Calculated properties

Calculations on the reaction In-O-H* + ZrCl4 → In-O-ZrCl3* + HCl (next cycle's ligand exchange; following O-H* + InMe3 → O-InMe2* + CH4 and then O-InMe2* + H2O → O-InMe(OH)* + CH4 and then O-InMe(OH)* + H2O → O-In(OH)2* + CH4; the grafted In is bonded to one O and one OH of the surface) on α-cristobalite SiO2(101) with 4.9 single silanols per nm² (1.63 nm² cell) with RPBE//r2SCAN+rVV10 (remark: r2SCAN+rVV10 missed its lab check on barriers; a lower path may exist; the starting surface has a lower form) yield an activation energy E_a measured from the adsorbed state of 1.07 eV, an E_TS relative to the separated reactants of 0.39 eV, a reverse energy barrier from the product state before desorption of 0.03 eV and an overall activation energy (maximum energy increase from any state to any later state, including desorption) of 1.07 eV. With r2SCAN, we obtain for Hf(Al)-Ca(Al) in AlN (lowest-energy configuration for each charge state) (remark: its two charges lie on unlike sites or axes; not checked against measurements) a (1+/0) charge transition level above the VBM of 0.21 eV, a dε(+1/0)/dP, referenced to the VBM of 3 meV/GPa and a pressure dependence of the (+1/0) level depth below E_C, d(E_C − E_T)/dP of 40 meV/GPa. Calculations on SiBrI* scission to SiBr* + I* on Si-terminated ZrSi2 (021) (axis convention c < a < b) with r2SCAN+rVV10//rev-vdW-DF2 (remark: the same calculation in rev-vdW-DF2 missed its lab check) yield an activation barrier relative to the adsorbed reactant of 0.19 eV. Calculations on the reaction NiCp2* → Ni(Cp)* + (Cp)* on Ni/Si-terminated NiSi(111) precovered with 2.6 N(CH3)2 per nm² (1.54 nm² surface supercell) with r2SCAN+rVV10//rev-vdW-DF2 (remark: the same calculation in rev-vdW-DF2 missed its lab check on clean surfaces' barriers; only an estimate, as no saddle converged; the clean surface's value is doubtful) yield a transition-state energy relative to that on the clean surface, both referenced to the gas phase of 0.50 eV. Calculations on the gas-phase dissociation Se(NHMe)(NEtMe) → Se(NHMe) + NEtMe with CCSD(T)//ωB97X-D3(BJ) (remark: not checked against measurements) yield a dissociation energy at 0 K of 1.95 eV. Calculations on Rh on Ti's site in TiAlN2 in I41/amd (an ordered alloy) with r2SCAN (remark: not checked against measurements) yield a solution energy of Rh relative to bulk Rh and bulk Ti of 5.03 eV. With HSE06, we obtain for La(Hf) in HfO2 in Pca2_1 (charge 0, spin 1/2, about C1 symmetry, nucleus: O with 1 O at 2.08 Å and 4 Hf at 2.19 to 2.32 Å, 2.08 Å from the atom with the most spin) (remark: a lower, rearranged state exists; the electron may be partly the host's own) a p contribution to the site's PAW-sphere spin magnetisation of 0.339 electrons. Calculations on an N atom (bonded to 2 C and Si; N-C 1.48 Å, N-Si 1.77 Å) of intact adsorbed SiH2(NEt2)2 on Ru(0001) slab with H adatoms in threefold fcc sites at full monolayer coverage (surface concentration Γ = 0.63 nm⁻²) with r2SCAN+rVV10 (remark: at best metastable, as a reacted form is lower) yield a perpendicular height above the outermost heavy atom of the adsorbate-free substrate of 2.8 Å. Calculations on Tc(Ti) in rutile (TiO2) (net magnetization 2 μB (q = -1), 3 μB (q = -2)) with DD-r2SCAN (remark: depends on the cell's size) yield a ΔQ (-1/-2) of 1.88 amu^½ Å and a maximum ionic displacement between the -1 and -2 charge states of 0.09 Å. With LAK ΔSCF on r2SCAN geometries, we obtain for a Zn atom (neighbours O at 1.95, 1.96 and 2.00 Å; H at 1.58 Å; nearest metal Zn at 2.81 Å; 1.58 Å from the defect) at an O vacancy with one H 4.2 Å away (charge -1; as H on metal; the missing O was bonded to 4 Zn; the metals nearest to the vacant site are Zn at 1.5 Å, Zn at 1.7 Å, In at 2.1 Å, Zn at 2.7 Å and Zn at 3.3 Å) in a-InGaZnO (In:Ga:Zn = 1:1:4) (remark: not checked against measurements; a learned potential made the glass; it may ionize in a larger cell; metals trap two of the electrons, and in HSE06 such forms are almost never as stable as charge +1; without the cell's charged background, about 0.2 eV higher per unit of positive charge) a Zn 2p core-level binding energy shift relative to the Zn average in the defect-free film of -0.20 eV. With HSE06-D3(BJ)//r2SCAN+rVV10 with a CCSD(T) cluster correction, we obtain for the etch step (*Si)SiF3 + H2O(g) → *SiH + SiF3(OH)(g) (H2O breaking the last Si-Si back bond; once the site has reacted with 2 F2) on F-terminated Si(110) (one F per surface Si atom) (1.25 nm² supercell) (remark: r2SCAN+rVV10 missed its lab check on barriers; may include the relief of strain in an etched pit) a backward activation energy E_a,b (adsorbed products as reference) of 3.49 eV. With r2SCAN on r2SCAN+rVV10 geometries, we obtain for an F atom (in F2N; bonded to N; accepting an H bond from O; one of 2 alike) of reacted NF3 (split into F2N (on Ge) and F (on Si)) on Si0.5Ge0.5(100) with all dimers as OH–Si–Ge–H, alternating in orientation along the row (surface concentration Γ = 0.82 nm⁻²) (remark: one random arrangement of the alloy; other products may be lower) a Bader charge on F in the ground state of -0.39 e and a highest minus lowest initial-state F 1s core-level shift (CLS) among like atoms of 0.06 eV. With HSE06, we obtain for near-interface O vacancy in HfSiO4/Si(001) (site bound to 2 Si in amorphous HfSiO4, 0.8 Å from interface 1, where HfSiO4 meets the upper (001) face of silicon) (remark: one site in one model; shallow levels aren't counted; a nearby site is lower; a lower state of another sort isn't counted) a stable defect charge state q from VBM to CBM of Si of 0.00 e. With DD-PBE0 on HSE06 geometries, we obtain for Sr on Zr's site in monoclinic ZrO2 in P21/c (charge -1, spin 1/2, about C1 symmetry, nucleus: Zr with 7 O at 2.03 to 2.32 Å, 3.92 Å from the atom with the most spin) (remark: this charge is never the stable one; the isotropic part lacks core polarization) an axial hyperfine parameter b of ⁹¹Zr (defined by A∥ = a + 2b) of -3.89 MHz. With HSE06, we obtain for Cu(Si) in 3C-SiC in F-43m (3C polytype, charge -1, spin 1, about C3v symmetry, nucleus: C with 4 Si at 1.87 to 1.90 Å, 4.8 Å from the atom with the most spin, mean of 3 alike) a ¹³C Fermi contact term a of 2.71 MHz, an anisotropic ¹³C HFC A_aniso (A∥ = A_iso + 2A_aniso) of 0.99 MHz, a Voronoi atomic spin population ρ of 0.016 electrons, a s-projected spin magnetization within the atom's PAW sphere of 0.001 electrons and a p contribution to the site's PAW-sphere spin magnetisation of 0.009 electrons. Calculations on the recoil ejection of N from the surface of β-Si3N4(10-10) with surface densities of 4.5 nm⁻² for NH2 and 4.5 nm⁻² for NH (17.59 eV N recoil perpendicular to and away from the surface, site 2.70 Å below the outermost atom, 3 N–Si surface bonds, cell area 1.32 nm², 0 K, one run) with r2SCAN molecular dynamics yield an upward displacement of the N atom at 3.53 fs of 0.54 Å, an upward displacement of the N atom at 7.42 fs of 1.07 Å, an upward displacement of the N atom at 11.32 fs of 1.50 Å, an upward displacement of the N atom at 17.73 fs of 2.01 Å, an upward displacement of the N atom at 26.86 fs of 2.53 Å and an upward displacement of the N atom at 37.25 fs of 3.04 Å. With HSE06, we obtain for H_i in the interfacial region of SiO2 on Si(001) (d = 0.4 Å from interface 1 into a-SiO2, bonding: 1 O (q = +1), 1 Si (q = -1)) (remark: one site in one model; a metastable level; its rebonding leaves an atom further out short of a bond; this method missed its lab check; includes rebonding) a vertical transition level relative to the Si valence band maximum, q = 0 → +1 of 0.15 eV, an E(q = +1, geometry of q = 0) − E(q = +1, relaxed geometry) of 0.80 eV and a ΔQ (+1/0) of 7.6 amu^½ Å. With B3LYP-D4/C-PCM, we obtain for the second transition state in the aqueous cleavage of the Ge-Ge bond of Ge(GeH3)3-GeH3 (a cluster model of germanium) by water (helped by H3PO4) (3 further explicit waters, etchant at 1 mol/L, direct path with no adduct; at this point: H transfer) an interatomic distance r(Ge-Ge) for the bond to the departing group of 4.192 Å and an abs(ν_imag) of 936 1/cm. Calculations on the ligand redistribution Al(C2H5)3(g) + SiCl(CH3)3(g) → Al(C2H5)2Cl(g) + Si(CH2CH3)(CH3)3(g) with PBE0-D3(BJ)//ωB97X-D3(BJ) (remark: not checked against measurements) yield a H(TS) − H(separated reactants) at 298 K on the singlet (S = 0) surface of 74.3 kJ mol⁻¹. With r2SCAN, we obtain for an O vacancy near the interface of amorphous La2O3 on amorphous HfO2 (0.5 Å into the amorphous HfO2 from interface 1, at a site bonded to 2 Hf + 2 La, Fermi level at the VBM of amorphous La2O3, against O2 molecules) (remark: one site in one model; not checked against measurements) a formation energy (q = +1) of 3.60 eV, a formation energy (q = 0) of 6.60 eV, a formation energy (q = -1) of 10.11 eV and a formation energy (q = -2) of 13.85 eV. Calculations on the transition state of the gas-phase ligand exchange Ti(CH3CH(CH3)O)4 + Si2H6 → TiH(CH3CH(CH3)O)3 + CH3CH(CH3)OSiH2SiH3 (singlet path) with ωB97X-D3(BJ) yield a distance between the Ti and O atoms of the bond being broken of 1.99 Å, a Ti-O Mayer bond order (breaking bond) of 0.43, a distance between the Si and H atoms of the bond being broken of 1.59 Å, a Si-H Mayer bond order (breaking bond) of 0.61, a Ti···H separation in the nascent bond of 1.94 Å and a MBO of the forming Ti–H bond of 0.30. With rev-vdW-DF2, we obtain for W in place of one Ta atom 1.2 Å below the Si-terminated TaSi2(10-12) surface a nearest W–Ta separation of 3.07 Å. Calculations on an O atom (bonded to 1 In and 2 Ga at 1.85 to 2.17 Å) in a-In-Ga-O (cation ratio In:Ga = 1:5) (melt-quench model no. 5, without defects) with HSE06 on r2SCAN geometries (remark: such values missed their lab check; a learned potential made the glass) yield a C_Q(¹⁷O) of 6.46 MHz. Calculations on Si(Ga)-Fe(Ga) in GaN (charge 0, C1 symmetry, local vibrational mode: the 8th highest of 8, in a phonon gap) with r2SCAN yield a kinetic energy distribution (KED) fraction for the Si atom in the defect of 0.37, a fractional contribution to the kinetic energy of the mode from one nitrogen atom located 1.74 Å from the defect silicon of 0.15, a highest single-atom kinetic energy fraction of the mode among 3 N neighbors at 1.79 Å from the defect Si atom of 0.10, a fraction of the mode's kinetic energy on a nearby Ga atom of 0.08, a KE(N)/KE(mode) for N at 1.79 Å from defect Si (2nd highest ratio of 3 such atoms) of 0.04 and a fraction of the mode's kinetic energy on a nearby Fe atom of 0.04. With ωB97M-V/SMD//B3LYP-D4, we obtain for the NH3-facilitated splitting of the Si–N linkage of Si(OH)2F-NHSiH3 (a molecular model of silicon nitride) by water in aqueous media (3 additional explicit H₂O, etchant at 1 mol L⁻¹, associative reaction path) (remark: this method missed its lab check) a free energy of the pre-reaction complex with respect to the isolated reactants at 25 °C of 10.0 kJ mol⁻¹, a free energy of TS1 (Si–O formation with H transfer) relative to the isolated reactants at 25 °C of 36.4 kJ mol⁻¹, a relative Gibbs energy of intermediate 1 (adduct, 25 °C, separated reactants = 0) of 12.1 kJ mol⁻¹, a free energy of the hydrogen-transfer transition state TS2 with respect to the isolated reactants at 25 °C of 26.8 kJ mol⁻¹, a relative Gibbs energy of the adduct INT2 (25 °C, separated reactants as zero) of 7.0 kJ mol⁻¹ and a free energy of the third transition state (Si-N bond breaking) with respect to the isolated reactants at 25 °C of 13.3 kJ mol⁻¹. Calculations on Cr on Zn's site in wurtzite ZnO in P63mc (charge +1, 3 unpaired electrons) with HSE06 yield a shortest Cr–O distance around Cr (×2) of 1.89 Å, a Cr–O bond-stretching stiffness for each of the 2 O atoms closest to Cr of 11.7 eV/Å², a Cr–O distance (3rd to 4th nearest O atoms) of 1.92 Å and a radial force constant per pair for the 3rd to 4th shortest Cr–O distances of 6.3 eV/Å². With rev-vdW-DF2, we obtain for an ordered monolayer of the thiol C10H5F17S (R-SH → RS* + ½ H2, R = 1H,1H,2H,2H-perfluorodecyl) on adsorbate-free Rh(111) surface (surface density 3.22 molecules per nm², 2 in each cell) (remark: this kind of calculation missed its lab check; such changes were mostly too negative) a work function shift ΔΦ on coating of -0.12 eV. With rev-vdW-DF2, we obtain for an ordered monolayer of C6H6O (R-OH → RO* + H*, R = phenyl, H* on a surface anion) on (001) face of bare monoclinic WO3 (surface density 3.69 molecules per nm², 2 in each cell) (remark: this kind of calculation missed its lab check; such changes were mostly too negative; protons moved, so the layer isn't quite the equation's product) a work function shift ΔΦ on coating (vacuum-level step, excluding band bending) of -1.29 eV. With PBEsol on HSE06 geometries, we obtain for Va(Al)-Hf(Al) in alpha-Al2O3 (charge +1, spin 3/2, about C1 symmetry, nucleus: Hf with 6 O at 1.92 to 2.25 Å, part of the defect, 4.34 Å from the atom with the most spin) (remark: the ground state is unsure) a Voronoi atomic spin population ρ of 0.001 electrons. With r2SCAN + harmonic transition-state theory, we obtain for an O vacancy near the interface of SiO2 on Si0.75Ge0.25(001) strained to Si (5.7 Å into the amorphous SiO2 from interface 1, total charge 0, reaction: Si-Si + NH3 → Si-NH2 + H-Si) (remark: one path at one site in one model; an end point may not be fully relaxed; may include a change elsewhere in the stack; only H's modes are counted, with one too many at the saddle; no tunnelling; not checked against measurements) a factor by which the forward reaction is faster with hydrogen than with deuterium at 125 °C of 1.2, a factor by which the forward reaction is faster with hydrogen than with deuterium at 400 °C of 1.1, a KIE (k_H/k_D) of the reverse reaction at 125 °C of 0.6 and a KIE (k_H/k_D) of the reverse reaction at 400 °C of 0.7. With r2SCAN-D4//ωB97X-D3(BJ), we obtain for the formation of SiCl3 and HBr from SiHCl3 and a free Br atom via gas-phase abstraction an enthalpy of reaction at 298 K of -0.1 kJ mol⁻¹. With HSE06 ΔSCF on r2SCAN+rVV10 geometries, we obtain for a surface As atom (bonded to 3 Ga, and to Mo of the adsorbate; 0.2 Å below the adsorbate-free surface's top heavy atom) beside intact adsorbed MoF6 on pristine GaAs (110) facet (surface concentration Γ = 0.74 nm⁻²) (remark: its lab check passed, but had no case like this; its calibration, in a metal, may not carry over) an As 3d5/2 core-level binding energy (CLBE, from the surface's pre-adsorption vacuum level, aligned to one measured peak) of 46.09 eV.